First-principles data

DFT-r2SCAN predicts that Ti6Ga2N (2 0 1) (space group P4/mmm) has a surface energy of 2.00 J/m².
DFT-r2SCAN predicts that C15 TaV2 (1 1 1) has a surface energy of 2.92 J/m².